Computed values

When gold incorporated on the platinum sublattice in BaTiPt in #129 (1 of 8 replaced) is calculated with r2SCAN, the cell parameter a is 4.582 angstrom, the c-axis lattice parameter is 7.577 angstrom, the average distance from the dopant site to its 4 nearest neighbors is 2.672 angstrom and the relative variation of the volume per atom is 0.108 %.